First-principles data

Crystal	System	Theory	Remark	Result
clean (100) surface of TiN	reaction MoOF4 → MoOF3* + F* at a full inhibitor layer of butanethiol (bound by BuSH → C4H9S* + ½ H2; 5.6 per nm²), surface cell area 1.78 nm²	r2SCAN+rVV10	other bonds change too; the inhibitors move aside, over an unknown barrier; the reference layer relaxed to a lower form	atoms-in-molecules (AIM) charge of the reacting Ti atom at the transition state 1.92 e; atoms-in-molecules (AIM) charge of the reacting Mo atom at the transition state 2.11 e; atoms-in-molecules (AIM) charge of the reacting F atom at the transition state -0.72 e
clean anatase TiO2(101)	etch step HCl(g) → Cl (on 1 Ti) + H (on 1 O) (HCl splitting its H-Cl bond, starting over Ti and O), 1.16 nm² supercell	r2SCAN+rVV10	-	atomic charge of the reacting Ti atom at the transition state from Bader analysis 2.32 e; atomic charge of the reacting O atom at the transition state from Bader analysis -1.13 e; atomic charge of the reacting Cl atom at the transition state from Bader analysis -0.52 e; atomic charge of the reacting H atom at the transition state from Bader analysis 0.48 e